DFT results

Q: What does r2SCAN+rVV10 give for the etch step (*Si)3SiF + H2O(g) → (*Si)2SiF(OH) + *SiH (H2O breaking the Si-Si back bond) on Si(111) with every top Si atom bearing a single H (A = 1.15 nm² per surface cell)?
A: The length of the new Si-O bond in the product is 1.66 Å and the length of the new Si-H bond in the product is 1.50 Å.

Task: estimate the r2SCAN molecular dynamics result for one impact of a neutral 6.8 eV Xe atom on bare Pt(111) surface (impact at 30° to the surface normal on a slab at 0 K, incoming line at perpendicular distances of 1.76 and 1.02 Å from two uppermost Pt atoms, depth positive below the highest host atom and negative above) (remark: one trajectory, not a mean).
Answer: distance from the projectile to its nearest atom (at 1.3 fs) 4.44 Å, distance from the projectile to its nearest atom (at 24 fs) 3.79 Å, distance from the projectile to its nearest atom (at 44.4 fs) 3.22 Å, distance from the projectile to its nearest atom (at 64.9 fs) 2.70 Å, distance from the projectile to its nearest atom (at 86.5 fs) 2.28 Å and distance from the projectile to its nearest atom (at 96.5 fs) 2.23 Å

Q: What does rev-vdW-DF2 give for Cl adatom on Mo(110) precovered with 5.3 Cl atoms per nm² (lateral cell area: 1.12 nm²) (remark: this method missed its lab check on clean surfaces; the layer rearranges into a higher form than its reference, and a lower one may exist)?
A: The adsorption energy (negative if bound) is -3.88 eV and the change in adsorption energy from the clean surface (positive if weaker) is 0.54 eV.

Task: estimate the HSE06 ΔSCF on r2SCAN+rVV10 geometries result for a C atom (in C6H10; bonded to 3 H and C; one of 2 alike) of reacted 3-hexyne (turned into C7H13 (with CH3 from the slab, on Si)) on amorphous SiO2 with a surface Si-CH3 density of 4.1 nm⁻² (adsorbed at an areal density of 0.69/nm²) (remark: its lab check passed, but had no case like this; one small patch, and a learned potential made the glass; other products may be lower).
Answer: core-level C 1s binding energy (from the vacuum level of the adsorbate-free surface, calibrated to one measured line) 289.35 eV

Task: estimate the HSE06 result for interstitial H near the a-HfO2/a-SiO2 interface (5.5 Å from interface 2 in a-HfO2, bonded to 1 O for q = +2 and to 3 Hf for q = -1, EF at the VBM of a-HfO2, relative to H2 molecules) (remark: one site in one model; not checked against measurements).
Answer: formation energy (charge +1) -3.59 eV and formation energy (charge -1) 4.39 eV

Q: What does ωB97M(2)//PBE0-D3(BJ) give for the gas-phase reaction SnMe3(OEt) → SnMe2(OEt) + Me?
A: The bond dissociation enthalpy at 298 K is 293.5 kJ/mol.

Task: estimate the transition-state theory on optB88-vdW//r2SCAN+rVV10 result for the reaction MoCl5 → MoCl4* + Cl* at a full inhibitor layer of 3-hexyne (bound by hexyne → C6H9* + ½ H2; 3.2 per nm²) on bare Ru(0001) surface (10 Pa gas pressure, 1.57 nm² cell) (remark: not checked against measurements; a product has no bond to the surface, and might desorb; an unconfirmed saddle; each molecule is taken to wait as the bound ion; the adsorbed precursor is ionized, so this holds only at about one per cell; the product can fall back, so it assumes a further step that takes 1 s; with estimated vibrations).
Answer: log10 of the net rate per site in s⁻¹, ignoring competing reactions (250 °C) -0.7, log10 of the net rate per site in s⁻¹, ignoring competing reactions (400 °C) -3.1 and log10 of the net rate per site in s⁻¹, ignoring competing reactions (550 °C) -5.1

Task: estimate the PBEsol result for orthorhombic Cu2GeSe3 (Imm2) (r2SCAN structure, axes a < c < b) (remark: it has a gap, or nearly one, in some functional, so may be no metal).
Answer: ballistic conductance per area (across the (111) plane) 0.0926 ×10¹⁵ S/m²

Task: estimate the PBE0-D3(BJ)//ωB97X-D3(BJ) result for the gas-phase dissociative ionization e⁻ + BMeEt → BMe⁺ + C2H5 + 2 e⁻ (remark: not checked against measurements).
Answer: thermochemical threshold energy at 0 K 11.80 eV

Task: estimate the harmonic transition-state theory on rev-vdW-DF2 result for the reaction Ni(tmeda)Cl2* + SiI3* → Ni(tmeda)Cl* + SiClI3* on Ni-terminated δ-Ni2Si(100) (axes b < a < c) (tmeda: tetramethylethylenediamine) (remark: this method missed its lab check on barriers; close to its periodic image, so may depend on the cell's size; only an estimate, as no saddle converged; further bonds break past the saddle).
Answer: log10 of the forward rate constant in s⁻¹ (200 °C, per site at unit coverages) 4.2, log10 of the forward rate constant in s⁻¹ (300 °C, per site at unit coverages) 5.8, log10 of the forward rate constant in s⁻¹ (400 °C, per site at unit coverages) 7.0 and log10 of the backward rate constant in s⁻¹ (300 °C, per site at unit coverages) 6.1

Q: What does ωB97M-V//ωB97X-D3(BJ) give for gaseous SeMe (name: methylselenium) (remark: not checked against measurements)?
A: The vertical ionization energy is 8.87 eV, the adiabatic ionization energy is 8.85 eV, the vertical electron affinity is 1.63 eV, the adiabatic electron affinity is 1.65 eV and the anion vertical detachment energy is 1.70 eV.

Task: estimate the HSE06 on r2SCAN+rVV10 geometries result for wurtzite GaN containing 50 at.% scandium relative to total cations ((0001) film, +1% epitaxial strain, one Ga24Sc24N48 SQS supercell) (remark: this method missed its lab check).
Answer: calculated band gap (counting any defect levels) 3.66 eV